Q: What does r2SCAN give for Y11Rh4In9 (Cmmm)?
A: The computed energy band gap is 0.00 eV.

Q: What does DD-RSH-CAM with spin-orbit coupling give for anti-Ruddlesden-Popper Sr4P2O (I4/mmm)?
A: The computed energy band gap is 2.19 eV.

Task: estimate the HSE06 result for TeSeO4 (Ima2).
Answer: computed energy band gap 4.19 eV

Q: What does HSE06 give for monoclinic Ca3LaCr2Ti2O12 (Pm)?
A: The computed energy band gap is 0.62 eV.

Q: What does HSE06 give for monoclinic Cu2FeO2(BO3) (P21/c)?
A: The computed energy band gap is 3.14 eV.

Task: estimate the HSE06 result for monoclinic TlSrF5 (C2/c).
Answer: computed energy band gap 4.94 eV

Q: What does HSE06 give for α-quartz SiO2 (P3221)?
A: The computed energy band gap is 7.87 eV.
When it is measured, the band gap is 9.0 eV (quartz, approximate).

Task: estimate the HSE06 result for tetragonal LiCdPS4 (I-4).
Answer: computed energy band gap 3.98 eV